1. potassium (Fm-3m, No. 225): r2SCAN+D4 density of electronic states g(E) within roughly 0.2 eV on either side of the Fermi level 0.726 states/eV per atom, average electron speed at the Fermi level 8.654 10⁵ m/s, Hill shear modulus 1.22 GPa, Hill-averaged Young's modulus 3.30 GPa, E − E_bcc 2.75 meV/atom, Poisson's ratio ν_H in the Hill approximation 0.351; vs lab value: K (bcc, Im-3m): shear modulus = 1.3 GPa, Young's modulus = 3.53 GPa (90 K), Poisson's ratio = 0.35 (298 K, annealed)
2. In2Ge2O7 (Fd-3m), +1% biaxial strain in the (110) plane: PBE (remark: doubtful) directional harmonic mean hole mass ⟨1/m_h*⟩⁻¹ 1.853 m₀